Crystal  Symmetry  Case  Functional  Result
Rb2Al2Si3O10  Fdd2  at 300 K  DFT-r2SCAN  median speed of heat-carrying phonons along the lowest-κ direction 1.2 km s⁻¹; median heat-carrier lifetime in the least thermally conductive direction 1.1 ps
VO₂F  Cc  at T = 600 K  DFT-r2SCAN  median phonon group velocity (heat-carrying modes, κ_max direction) 3.1 km s⁻¹; median phonon lifetime (heat-carrying modes, κ_max direction) 0.65 ps
Ba₂CaGa₂P₄ (barium calcium gallium phosphide)  C2/m  at T = 600 K  r2SCAN+rVV10  median phonon group velocity (heat-carrying modes, κ_max direction) 1.6 km s⁻¹; median phonon lifetime (heat-carrying modes, κ_max direction) 4.0 ps
BaMn₂O(PO₄)₂  C2  at T = 300 K  r2SCAN+U  median phonon group velocity (heat-carrying modes, κ_max direction) 2.2 km s⁻¹; median phonon lifetime (heat-carrying modes, κ_max direction) 5.1 ps